Calculated properties

At the DFT-PBE level, monoclinic Cs4SrV2O8 in No. 5 shows a magnetization M of 0.0 μB per atom.

According to DFT-PBE, orthorhombic Sc2NiSi in No. 38 has a magnetization M of 0.0 μB per atom.

According to r2SCAN+rVV10, cubic CsAu2N in No. 227 has a magnetization M of 0.0 μB per atom.

At the r2SCAN+rVV10 level, orthorhombic NaVF3 in No. 62 shows a magnetization M of 0.0 μB per atom.

According to r2SCAN+rVV10, orthorhombic K2P2S6 in No. 71 has a magnetization M of 0.0 μB per atom.

At the DFT-r2SCAN level, tetragonal Pd2AgZn in No. 123 shows a magnetization M of 0.0 μB per atom.

According to DFT-r2SCAN, rhombohedral LiNiH2 in No. 166 has a magnetization M of 0.0 μB per atom.

According to r2SCAN+rVV10, rhombohedral Tl3Cu2Br5 in No. 155 has a magnetization M of 0.0 μB per atom.

At the r2SCAN+U level, triclinic MnSbOF5 in No. 1 shows a magnetization M of 0.0 μB per atom.

At the DFT-r2SCAN level, KMn3O6 in Cmcm shows a magnetization M of 0.0 μB per atom.

According to DFT-HSE06, monoclinic La3N2Br3 in No. 12 has a magnetization M of 0.0 μB per atom.

At the DFT-r2SCAN level, monoclinic CaCoGe2 in No. 11 shows a magnetization M of 0.0 μB per atom.

According to r2SCAN+rVV10, rhombohedral NaPd4P2 in No. 166 has a magnetization M of 0.0 μB per atom.

According to DFT-r2SCAN, trigonal EuMg2FeH8 in No. 164 (remark: the magnetic order is undecided) has a magnetization M of 0.6 μB per atom.

According to r2SCAN+rVV10, VOF3 in P21/c has a magnetization M of 0.0 μB per atom.

According to DFT-r2SCAN, La4Cd2As5 in P-3m1 has a magnetization M of 0.0 μB per atom.